According to r²SCAN, the recoil ejection of GeF from the surface of initially clean Ge(100)-p(2×2) (asymmetric dimers) with 3.1 F/nm² added (kick along the outward normal to the group GeF as a whole, which has 3 Ge-Ge bonds to the surface and whose Ge lies 1.67 Å below the highest atom, 1.28 nm² cell at 0 K) has a mean Ge-Ge anchoring bond length, pre-kick of 2.48 Å, a Ge-F bond length within the group before the kick of 1.77 Å and a net Bader charge on the group before the kick of -0.04 e.